r2SCAN meta-GGA run on cubic Cu (Fm-3m), cleavage through a sheet of P on Cu sites in the (100) plane, 1 P per 4 primitive in-plane unit cells (planar density 3.92 × 10¹⁴ cm⁻²), electrically neutral cell, fracture plane between layers initially 1.79 Å apart (remark: not checked against measurements) finished: relaxed cleavage energy (sum over both faces) = 2.94 J/m^2
ωB97M-V/SMD//B3LYP-D4 run on the first transition state in the aqueous cleavage of the Sc-N bond of ScCl2(H2O)-NHSc(OH)2(H2O) (a cluster model of ScN) by F⁻, 3 further explicit waters, etchant at 1 mol/L, a path on which the metal first binds the new group; at this point: Sc-F forms finished: Wiberg index of the scissile Sc–N bond to the leaving group = 0.50, central Sc atomic charge (IAO) = 1.18 e, charge of the departing N atom in the intrinsic atomic orbital basis = -1.01 e, WBI of the forming Sc–F bond = 0.09